{"formula": "Ta₄WTe₁₀", "sg": "Cm", "case": "neutral Te vacancy (site 10 of 10), 45 atoms per supercell, pure elements as reference", "xc": "rVV10", "formation enthalpy [eV]": 2.18}
{"formula": "Ti2Ir2NiCuGa2", "sg": "P-4m2", "case": "neutral Ir-on-Cu antisite, 32-atom cell, from the pure elements", "xc": "PBEsol", "formation enthalpy [eV]": -1.21}
{"formula": "Mg₂Rh₅NiB₂", "sg": "P4/mbm", "case": "neutral H in an interstitial position, 40 atoms per supercell, pure elements as reference", "xc": "PBEsol", "formation enthalpy [eV]": -0.32}
{"formula": "Bi₂Sb₄Se₄Te₅", "sg": "P1", "case": "neutral Sb vacancy (site 2 of 4), 30 atoms per supercell, pure elements as reference", "xc": "HSE06+D3(BJ)", "remark": "doubtful: it includes the strain energy of another functional's geometry", "formation enthalpy [eV]": 2.28}
{"formula": "Ta₄V₃", "sg": "P6/mmm", "case": "neutral Ta-on-vanadium antisite, 28-atom simulation cell, V-rich chemical potentials", "xc": "PBEsol", "formation enthalpy [eV]": 0.43}
{"formula": "Heusler V₃Al", "case": "neutral vanadium vacancy (next to 8 V), 32-atom simulation cell, V-rich chemical potentials", "xc": "r2SCAN", "formation enthalpy [eV]": 1.72}
{"formula": "V₆RhGa", "sg": "Pm3̄", "case": "neutral Ga vacancy, 32 atoms per supercell, pure elements as reference", "xc": "PET-OMat-S (machine-learned potential)", "formation enthalpy [eV]": 3.52}
{"formula": "Sn₃Pt₂S₁₀", "sg": "P3̄m1", "case": "neutral interstitial Sn, 45 atoms per supercell, pure elements as reference", "xc": "HSE06+D3(BJ)", "remark": "doubtful: it includes the strain energy of another functional's geometry", "formation enthalpy [eV]": 1.08}
{"formula": "Pb4Cd3S7", "sg": "Cm", "case": "neutral Cd-on-Pb antisite (site 3 of 4), 42-atom cell, from the pure elements", "xc": "r2SCAN+rVV10", "remark": "doubtful: it includes the strain energy of another functional's geometry", "formation enthalpy [eV]": 0.02}
{"formula": "Ag₃Zn₄Al₄", "sg": "P1̄", "case": "neutral Ag vacancy (next to 2 Ag, 5 Al and 5 Zn), 33 atoms per supercell, pure elements as reference", "xc": "r2SCAN", "formation enthalpy [eV]": 0.55}
{"formula": "FePt₂Ga", "sg": "I4/mmm", "case": "neutral Ga-on-Pt antisite, 32 atoms per supercell, pure elements as reference", "xc": "r2SCAN-L", "remark": "doubtful: it includes the strain energy of another functional's geometry", "formation enthalpy [eV]": 1.11}
{"formula": "ordered Hf₀.₂Zr₀.₈C", "sg": "C2/m", "case": "neutral C vacancy (site 3 of 3), 30 atoms per supercell, pure elements as reference", "xc": "BEEF-vdW", "remark": "doubtful: it includes the strain energy of another functional's geometry", "formation enthalpy [eV]": 1.01}